## LaSbS3 (P21/c)
r²SCAN+rVV10 results
calculated smallest direct band-gap energy E_g,dir: 1.98 eV

## tetragonal Al2GeTe (I-42d, tetragonal)
r²SCAN+rVV10 results
relative area of the {001} form in the equilibrium morphology: 0.0 %

## Mn2VAl (Fm-3m)
r2SCAN results
mean E_vac for a set of vacancies: 1.96 eV

## rhombohedral BiSbTeSe2 (R3m, rhombohedral)
optB86b-vdW results
E_form: -0.29 eV/atom

## CuAu-ordered copper indium diselenide
HSE06 results
calculated E_g: 0.68 eV
measured: CuInSe2 (chalcopyrite, I-42d): band gap = 1.02 eV (300 K)

## (100)-oriented orthorhombic ordered Mg0.5Zn0.5Se surface (Pmn21, orthorhombic)
r²SCAN+rVV10 results
γ_surf: 0.58 J m⁻²

## (011)-oriented orthorhombic BaZn2O3 surface (Immm, orthorhombic)
r2SCAN results
remark: about 1.4 eV more on a face of like energy
VBM depth below vacuum (semi-local functional): 3.11 eV
E_vac − E_CBM (semilocal DFT): 1.01 eV

## tetragonal Zr3Ru4Ga (P4/mmm, tetragonal)
PBEsol results
atomic volume: 16.0 A^3/atom

## AlTiN2 (R-3m), neutral Al vacancy, Al-rich
r2SCAN results
formation energy: 1.92 eV

## monoclinic ScIn3S6 (Pm, monoclinic)
r²SCAN+rVV10 results
density ρ: 4.06 g/cc
E_hull (compound itself excluded from the hull): 53 meV/atom
E_coh per atom: 4.14 eV/atom

## Cu2HgGeTeS3 (Cm), (110) surface
HSE06, as a correction to r²SCAN+rVV10 results
remark: from the mean of two faces 0.7 eV apart; about 0.4 eV more on a face of like energy; a learned potential puts a cut that couldn't be used 0.08 J/m² lower
HSE06 E_vac − E_VBM at the most stable surface: 5.24 eV
EA (HSE06): 4.36 eV

## orthorhombic lead aluminate (Ama2, orthorhombic)
an optimally tuned hybrid (PBE-based, with a spin-orbit correction) results
calculated optimally tuned hybrid-functional separation between the lowest direct gap and the fundamental gap: 0.00 eV